crystal; space group; functional; result
C24H42As2Cl2Pt; P-1; r²SCAN+rVV10; "shear modulus 4.5 GPa; Young's modulus 11.8 GPa; Poisson ratio 0.33; density 1.88 g/cm³; hydrostatic bulk modulus 11.1 GPa; universal anisotropy index 1.5"
TiTaMn2; Fm-3m; r²SCAN; "log moment slope with log volume 5.82; hydrostatic bulk modulus 204 GPa"
Rb3HfF7; Cm; r²SCAN; "electron mass (at 7° from the normal to the bc plane) 0.67 m_e; electron mass (across that direction) 0.59 m_e"
SrMnSbF; P4/nmm; r²SCAN shifted to the HSE06 gap; "computed onset above band gap 0.10 eV; onset of direct absorption at 10 per μm 2.45 eV; direct absorption at 589 nm 4.1 per μm; efficiency of an ideal solar cell 0.5 μm thick by direct absorption 28.3 %"